Q: What does r2SCAN+rVV10 give for La2RhTe (P21/m, No. 11)?
A: The mean atoms-in-molecules (AIM) basin volume for La is 23.5 Å³, the mean atoms-in-molecules (AIM) basin volume for Rh is 29.8 Å³ and the mean atoms-in-molecules (AIM) basin volume for Te is 40.3 Å³.

Q: What does r2SCAN give for CoNi (P4/nmm)?
A: The formation energy is 0.00 eV atom⁻¹.